{"formula": "Al(C2H5)3 adsorbed on Al-terminated Al3Ti(110) precovered with 2.9 CH3CH(CH3)O per nm²", "case": "1.4 nm² cell", "xc": "rev-vdW-DF2", "remark": "an adsorbed state may be short-lived", "nearest-neighbour distance from adsorbate Al to surface Al [Å]": 3.00, "maximum Al-C bond length within the adsorbate [Å]": 2.02, "maximum C–C bond distance in the adsorbate [Å]": 1.54}